[r2SCAN] F6 Hg1 Si1 Tl2 (C2/m, no. 12): nearest neighbours (Si–F) = 1.70 Å, nearest neighbours (Tl–F) = 2.70 Å, nearest neighbours (Hg–F) = 3.23 Å
[r2SCAN] Zr2Ni3Sn2 intermetallic (R3m, no. 160): nearest neighbours (Zr–Ni) = 2.61 Å, nearest neighbours (Ni–Sn) = 2.65 Å
[r2SCAN] CaNi3Al2 (P6/mmm): nearest neighbours (Ni–Al) = 2.41 Å, nearest neighbours (Ca–Al) = 3.03 Å
[r2SCAN] Ta2NbWB4 (Amm2): nearest neighbours (B–B) = 1.87 Å, nearest neighbours (W–B) = 2.36 Å, nearest neighbours (Ta–B) = 2.37 Å, nearest neighbours (Nb–B) = 2.39 Å
[r2SCAN] Rb3Cm(PO4)2 (P-3m1, no. 164): nearest neighbours (P–O) = 1.51 Å, nearest neighbours (Cm–O) = 2.33 Å, nearest neighbours (Rb–O) = 2.70 Å
[r2SCAN+rVV10] LuTeCl (Pmmn): nearest neighbours (Lu–Cl) = 2.61 Å, nearest neighbours (Lu–Te) = 2.98 Å
[r2SCAN] Ba2Ag7Zn2 intermetallic (C2/m, no. 12): nearest neighbours (Ag–Zn) = 2.67 Å, nearest neighbours (Ba–Ag) = 3.36 Å
[r2SCAN] MgRh6Ga5 (Immm): nearest neighbours (Rh–Ga) = 2.57 Å, nearest neighbours (Mg–Rh) = 2.64 Å
[r2SCAN+rVV10] Cr2Se9 (C2/c): nearest neighbours (Se–Se) = 2.31 Å, nearest neighbours (Cr–Se) = 2.46 Å
[r2SCAN] As1 Np1 O5 (C2/c, no. 15): nearest neighbours (As–O) = 1.68 Å, nearest neighbours (Np–O) = 2.05 Å
[r2SCAN] TiRhIn5 intermetallic (P4/mmm, no. 123): nearest neighbours (Rh–In) = 2.72 Å, nearest neighbours (In–In) = 3.02 Å, nearest neighbours (Ti–In) = 3.07 Å
[r2SCAN+rVV10] Ba4 Ge1 S8 Si1 (Pmc21, no. 26): nearest neighbours (Si–S) = 2.11 Å, nearest neighbours (Ge–S) = 2.18 Å, nearest neighbours (Ba–S) = 3.10 Å
[r2SCAN+U] MnSn2SbO8 (Cmmm): nearest neighbours (Mn–O) = 1.93 Å, nearest neighbours (Sb–O) = 1.97 Å, nearest neighbours (Sn–O) = 2.05 Å
[r2SCAN+rVV10] Rb12PaO7 (R-3): nearest neighbours (Pa–O) = 2.22 Å, nearest neighbours (Rb–O) = 2.66 Å
[r2SCAN] Ti5AlSb3 (P63/mcm): nearest neighbours (Ti–Al) = 2.63 Å, nearest neighbours (Ti–Ti) = 2.75 Å, nearest neighbours (Ti–Sb) = 2.81 Å
[r2SCAN] Ca2Ni3Sn5 intermetallic (Ibam, no. 72): nearest neighbours (Ni–Sn) = 2.49 Å, nearest neighbours (Ca–Sn) = 3.09 Å
[r2SCAN] Sr2AgGa2 intermetallic (C2/m, no. 12): nearest neighbours (Ga–Ga) = 2.50 Å, nearest neighbours (Ag–Ga) = 2.74 Å, nearest neighbours (Sr–Ga) = 3.28 Å, nearest neighbours (Sr–Ag) = 3.29 Å
[r2SCAN+rVV10] C15H11ClN2O3 (P-1, no. 2): nearest neighbours (C–H) = 1.08 Å, nearest neighbours (C–N) = 1.15 Å, nearest neighbours (C–O) = 1.21 Å, nearest neighbours (C–C) = 1.34 Å, nearest neighbours (C–Cl) = 1.73 Å
[r2SCAN+U] Ba2 Cr2 Cu1 F14 Zn1 (C2/c, no. 15): nearest neighbours (Cr–F) = 1.89 Å, nearest neighbours (Cu–F) = 1.91 Å, nearest neighbours (Zn–F) = 2.08 Å, nearest neighbours (Ba–F) = 2.63 Å
[r2SCAN] Y2ZrRu intermetallic (Imm2, no. 44): nearest neighbours (Zr–Ru) = 2.59 Å, nearest neighbours (Y–Ru) = 2.89 Å
[r2SCAN] barium ruthenium germanide BaRu2Ge2 (Fddd, no. 70): nearest neighbours (Ru–Ge) = 2.40 Å, nearest neighbours (Ba–Ge) = 3.42 Å
[r2SCAN] praseodymium gallium oxide Pr4Ga2O9 (P21/c, no. 14): nearest neighbours (Ga–O) = 1.81 Å, nearest neighbours (Pr–O) = 2.34 Å
[r2SCAN] SrPdGe2Si (I4mm): nearest neighbours (Pd–Si) = 2.41 Å, nearest neighbours (Pd–Ge) = 2.53 Å, nearest neighbours (Sr–Si) = 3.31 Å
[r2SCAN+rVV10] lanthanum silver chloride La2Ag5Cl12 (P-1, no. 2): nearest neighbours (Ag–Cl) = 2.51 Å, nearest neighbours (La–Cl) = 2.77 Å